Calculated properties

r2SCAN with hybrid band edges gives the GaN–amorphous Al₀.₆Si₀.₄O₁.₇ interface (remark: a learned potential made the glass) a hole barrier height of 1.61 eV.
r2SCAN with HSE06 band edges predicts that the Ta/amorphous ZrO₂ interface (remark: a learned potential made the glass; doubtful) has a Schottky barrier Φp of 3.95 eV.